First-principles data

Crystal; Symmetry; System; Method; Remark; Result
Zr₂(CN₂)N₂; Immm; point defect Heᵢ; r2SCAN; -; "binding energy E_b of one inserted He atom -0.06 eV; excess volume of the cell with one added He atom over the pristine cell 0.4 Å3; total magnetic moment of the cell with one extra He atom relative to the pristine cell 0.00 μ_B"
AgMg₂InS₄; Pmn2₁; -; HSE06; -; calculated band gap 2.9 eV
Cs₄Mo₄(NSO₃)(SO₄)₇; P1; -; r²SCAN+U; -; compression modulus 27 GPa
NaSc₃Ga₄Zr₂N₁₀; R3m; -; r2SCAN; -; net spin moment 0.0 μB/atom
Sc2MgHfGa2B7; R-3m; -; r2SCAN; -; "theoretical density 5.66 g cm⁻³; atomisation energy per atom 5.70 eV atom⁻¹; total DOS at the Fermi energy 0.217 per eV per atom"
H₄Si₃O₄; P2₁/c; -; HSE06; -; calculated direct band gap 7.49 eV
Lu₆Y₆Ni₂CuGa₃Ge₆; Pm; (101) face; RPBE; on the second side of (101), with the saddle 1.11 eV below the gas; dissociative adsorption barrier of gas-phase N₂ (RPBE) 0.00 eV
strontium selenite; Pnma; (100) face; band alignment in G0W0 (on r²SCAN's bands); -; "ionisation potential of the most stable crystal face from one-shot GW 7.41 eV; E_vac − E_CBM (G0W0, most stable face) 0.79 eV"
GeTa₂V₇S₁₈; P3̄m1; -; r2SCAN; the magnetic order is undecided; "maximum local moment m_max 1.30 μ_B; saturation magnetization 0.14 T; abs((N_↑ − N_↓)/(N_↑ + N_↓)) at E_F 95 %; energy advantage of parallel spin alignment over the best alternative arrangement -8 meV per magnetic atom"
Be₆BCl₃F₁₂; R3m; -; an optimally tuned hybrid; -; calculated band gap 10.2 eV
SrCaLaCu₂ZnSi₃; P6₃mc; -; r2SCAN; -; formation enthalpy -0.5 eV atom⁻¹
ScTi₅N₃; C2/m; -; PBEsol; -; formation enthalpy -1.4 eV atom⁻¹
ZrTa₂B₄As₂; Immm; -; r2SCAN; -; "theoretical density 8.93 g cm⁻³; atomisation energy per atom 6.40 eV atom⁻¹; total DOS at the Fermi energy 0.359 per eV per atom"
YAg₂SnTe₄; R3̄m; (011̄8) face, slab: large; BEEF-vdW, on RPBE's structures; -; "H adsorption energy (BEEF-vdW) 0.29 eV; CO adsorption energy (BEEF-vdW) -0.54 eV; hydrogen adsorption energy minus CO adsorption energy calculated with the BEEF-vdW functional 0.82 eV"
zinc pyrovanadate; P1̄; spin polarisation off; r²SCAN+rVV10; -; formation enthalpy -2.2 eV atom⁻¹
VW₆MnZn₈Al₁₆; P2/m; -; r²SCAN+rVV10; -; mean atomic volume 14 A^3/atom
Mg₂HgTe₃; Cmc2₁; -; r²SCAN+rVV10; -; compression modulus 40 GPa
Ga(NH₃)(NH₂)F₂; Aem2; -; r²SCAN+rVV10; -; "theoretical density 3.07 g cm⁻³; energy above the convex hull of competing phases 67 meV per atom; atomisation energy per atom 3.71 eV atom⁻¹"
BiAl₃Te₆; P3̄1c; -; r2SCAN; -; net spin moment 0.0 μB/atom
Ba₃Ge₈Si₄O₂₇; C2; -; HSE06; -; formation enthalpy -2.3 eV atom⁻¹
AgCuO₂; C2/m; (201̄) face, slab: large; r2SCAN; -; E_ad of F using r²SCAN 0.88 eV
RbCu₂PaS₄; C2/m; -; r2SCAN; -; r2SCAN electronic dielectric constant 6.29
Zr3Te2; I4/mmm; -; optB86b-vdW; -; mean atomic volume 25 A^3/atom
Th₂HfTe₆; R3̄; -; r²SCAN+D4; -; net spin moment 0.0 μB/atom